formula  symmetry  theory  average volume per atom [A^3/atom]
Zn2Ti3O8  P21  r2SCAN  15
Mn18Be8AlSi27  P4mm  r2SCAN  11